Task: estimate the EAM (force field) result for Fe4Pt3Ni intermetallic (Pmmm).
Answer: V/N 12.3 Å³/atom

Q: What does LDA give for URhGa5 intermetallic (P4/mmm)?
A: The V/N is 16.9 Å³/atom.

Q: What does EAM (force field) give for Fe4Pt5Ni (P4/mmm) (at 3 GPa)?
A: The V/N is 12.6 Å³/atom.

Task: estimate the MACE-MPA-0 (machine-learned potential) result for Mo4CrMn3 intermetallic (P4/mmm) (under biaxial strain of +1% in the (001) plane).
Answer: V/N 13.5 Å³/atom